Calculated properties

According to HSE03, the CrWO4 (010) surface (Cmmm) (film thickness 13.4 Å) (remark: not the ground state) has a net magnetic moment μ of 0.58 μB per atom. At the r2SCAN+SOC level, Cu2GdGe2 (I4/mmm) shows a net magnetic moment μ of 1.41 μB per atom. At the DFT (r2SCAN) level, the (001) surface of UPO4Cl (Cmcm) (3.5 Å film) shows a net magnetic moment μ of 0.29 μB per atom. According to TASK, the Rh3Cr (100) surface (I4/mmm) (film thickness 7.5 Å) (remark: doubtful) has a net magnetic moment μ of 0.46 μB per atom. According to TASK, LiUN2 (I41/amd) has a net magnetic moment μ of 0.25 μB per atom. According to hybrid DFT (HSE06), the Al3FeMn2 (110) surface (P4/mmm) (film thickness 6.0 Å) has a net magnetic moment μ of 1.59 μB per atom. According to MS1, Fe5Pt5Pd2 (C2/m) has a net magnetic moment μ of 1.48 μB per atom. According to rVV10+SOC, HoSI (Pmmn) has a net magnetic moment μ of 1.26 μB per atom. At the hybrid DFT (HSE06) level, the (110) surface of Mn2CoAl (P4mm) (4.0 Å film) shows a net magnetic moment μ of 2.43 μB per atom. At the DFT (r2SCAN) level, a (001)-oriented film of Ce2S3 (approximately 8 Å thick, with Se on the outermost S sites) shows a net magnetic moment μ of 0.40 μB per atom. According to HISS, the σ-Ni2P2O7 (010) surface (P2_1/c) (film thickness 9.8 Å) (remark: not the ground state) has a net magnetic moment μ of 0.36 μB per atom. According to AM05, the Al4NiCo2 (11-20) surface (R3m) (film thickness 4.1 Å) has a net magnetic moment μ of 0.30 μB per atom. As measured, PuAs (Fm-3m) has a saturation moment per atom of 0.175 μB (NaCl type, extrapolated to 0 K). At the DFT (r2SCAN) level, rock-salt PuAs shows a net magnetic moment μ of 2.50 μB per atom. According to DFT (PBEsol), the VNbN2 (100) surface (Imm2) (film thickness 5.7 Å) has a net magnetic moment μ of 0.23 μB per atom. At the hybrid DFT (HSE06) level, the PtCoW (010) surface (Imm2) (film thickness 9.2 Å) shows a net magnetic moment μ of 0.62 μB per atom. According to DFT (r2SCAN), the NiPdF2 (11-20) surface (R-3m) (film thickness 4.3 Å) has a net magnetic moment μ of 0.50 μB per atom.